Computed values

cubic molybdenum (Im-3m), under equibiaxial tensile strain in the (110) plane, relaxed along the normal
functional: r2SCAN
relative volume change at 0.8% biaxial strain: 0.9 %
relative volume change at 2% biaxial strain: 2.2 %
relative volume change at 4% biaxial strain: 4.3 %
relative volume change at 6% biaxial strain: 6.3 %
relative volume change at 8% biaxial strain: 8.0 %
relative volume change at 9.4% biaxial strain: 8.9 %

gas-phase dissociation GaH3(SMe2)⁺ (in loosely held pieces) → GaH3⁺ (as loosely held pieces) + Me2S
functional: ωB97M-V//ωB97X-D3(BJ)
remark: not checked against measurements; DFT may falsely share the charge between the ion's pieces
ΔE_diss(0 K): 2.30 eV

gaseous BHCl, name: chlorohydridoboron
functional: CCSD(T)//ωB97X-D3(BJ)
remark: not checked against measurements
vertical IP: 8.66 eV
electron affinity E(optimized neutral) − E(optimized anion): 0.72 eV
vertical photodetachment energy of the anion: 1.28 eV

Ge–H bond cleavage in Ge(OH)3-H by H2O in aqueous solution, 3 additional explicit water molecules, pure water, associative mechanism
functional: ωB97M-V/SMD//B3LYP-D4
remark: this method missed its lab check
Gibbs free energy of the reactant complex relative to the separated reactants at 25 °C: 13.9 kJ mol⁻¹
Gibbs energy of the addition intermediate at 25 °C measured from the isolated reactants: 81.2 kJ mol⁻¹
relative Gibbs energy of TS2 (Ge-H cleavage and H transfer, 25 °C, separated reactants = 0): 145.4 kJ mol⁻¹
ΔG(separated reactants → product complex) at 25 °C: 2.7 kJ mol⁻¹

amorphous In-Ga-Zn-O (In:Ga:Zn = 5:1:6), O atom (neighbours Zn at 2.01 Å (which has 4 O), Zn at 2.04 Å (4 O), In at 2.09 Å (5 O), In at 2.12 Å (6 O)), quenched sample no. 4, free of defects, convolved with a 1 eV broadening function, energies calibrated on the observed peak of ZnO
functional: r2SCAN with a full core hole
remark: not checked against measurements; a learned potential made the glass
O K-edge absorption cross section at the 1st of 3 peaks: 0.95 Mb
O K-edge absorption cross section at the 2nd of 3 peaks: 0.71 Mb
O K-edge XANES intensity at the top of peak 3 of 3 (as a cross section): 0.45 Mb

gaseous TiH2, name: titanium dihydride
functional: binary-encounter-Bethe (BEB) theory on Hartree-Fock orbitals with an ωB97M-V threshold
remark: not checked against measurements; Hartree-Fock's electronic state may differ from DFT's
maximum total electron-impact ionization cross section: 5.47 Å²
electron impact energy at maximum σ_ion: 59 eV

a 4-layer stack of InSe in AbbA CaaC AbbA BaaB stacking, sites lettered from the bottom, anions in capitals
functional: rev-vdW-DF2
remark: not checked against measurements
interlayer distance between the facing atomic planes of layers 1 and 2 from the bottom: 3.009 Å
interlayer distance between the facing atomic planes of layers 2 and 3 from the bottom: 3.003 Å
interlayer distance between the facing atomic planes of layers 3 and 4 from the bottom: 3.078 Å

an adlayer of chd on Rh(111), 1.57 nm² cell, chd: 1,3-cyclohexadiene
functional: RPBE//rev-vdW-DF2
remark: not checked against measurements; a forced packing, past saturation
adsorption energy per adsorbate averaged over the adlayer, 3.2 per square nanometre, negative if bound: 0.14 eV

ionization of [Sb(C2H3O2)(OH)2(H2O)] in water to its conjugate base [Sb(C2H3O2)(OH)3]⁻ and H⁺, ligand, in any protonation state: acetate
functional: ωB97M-V/C-PCM//B3LYP-D4 with no outer waters and a literature proton hydration energy
remark: the same calculation in ωB97M-V/SMD missed its lab check
acidity constant pK_a at 25 °C: 5.8

single Mo adatom on one layer of pseudomorphic Ag on Pt(111)
functional: transition-state theory on RPBE with PBEsol's prefactor
remark: not checked against measurements; the added element's arrangement is assumed; only a scale, as the barrier is under 3 kT
k_hop per path along the easiest direction (T = 25 °C): 4.9e+11 s⁻¹
k_hop per path along the easiest direction (T = 100 °C): 6e+11 s⁻¹
k_hop per path along the easiest direction (T = 250 °C): 7.5e+11 s⁻¹
k_hop per path along the easiest direction (T = 400 °C): 8.6e+11 s⁻¹

Si(111) surface with each topmost Si atom bonded to one F atom, etch step (*Si)3SiF + H2O(g) → (*Si)2SiF(OH) + *SiH (H2O breaking the Si-Si back bond), 1.15 nm² surface cell
functional: RPBE//r2SCAN+rVV10
remark: not checked against measurements
E_ads = E(surface + reactant) − E(surface) − E(reactant): 0.26 eV
reaction energy ΔE_r (product relative to isolated reactants): 0.37 eV

Cl adsorbed on clean Cu(111), coverage 1.5 nm⁻², removal of one surface atom as CuCl(g), 0.66 nm² surface cell
functional: RPBE//r2SCAN+rVV10
remark: not checked against measurements; an upper bound
energy required for removal at the least strongly held site found, any ligands being taken from the surface: 2.93 eV

RhSi (P213), free-standing 0.84 nm diameter [100] nanowire, 20 atoms per repeat, as Rh10Si10
functional: RPBE on rescaled r2SCAN geometries
remark: not checked against measurements
energy per atom relative to the bulk crystal at 0 K: 0.562 eV/atom
excess energy per unit nominal surface area at 0 K: 1.43 J/m^2

a-In-Ga-O (In:Ga = 3:1) containing an Cl_i defect, at a site where it rests at charge -1 as a chloride ion, with Cl bonded to In at 2.58 Å, In at 2.63 Å, In at 2.69 Å, In at 2.95 Å, Fermi level at the conduction band minimum, against ½Cl2
functional: HSE06
remark: a learned potential made the glass; not checked against measurements; one site in one model; includes a lasting rearrangement of the glass
formation energy at charge -1: -0.04 eV

free pair of neutral aluminum and titanium atoms, minimum-energy electronic state among those found
functional: scalar-relativistic r2SCAN
ε_HOMO(R = 0.45 Å): -3.05 eV
ε_HOMO(R = 0.5 Å): -3.41 eV
ε_HOMO(R = 0.6 Å): -3.78 eV
ε_HOMO(R = 0.7 Å): -3.84 eV
ε_HOMO(R = 0.8 Å): -4.03 eV
ε_HOMO(R = 0.9 Å): -3.48 eV

AlSb (F-43m), vacancy on Al's site, charge -3, no free-carrier scattering, 1e20 defects/cm³
functional: r2SCAN + T-matrix and Boltzmann transport
remark: this method missed its lab check on dopants that give free carriers; the defect's scattering is probably a little low; the change in the bonds probably reaches beyond the atoms calculated; a lower structure may have been missed; this charge state may not be the stable one
lattice thermal conductivity (LTC) at T = 200 K: 24.3 W/(m K)
lattice thermal conductivity (LTC) at T = 400 K: 15.3 W/(m K)
lattice thermal conductivity (LTC) at T = 600 K: 11.5 W/(m K)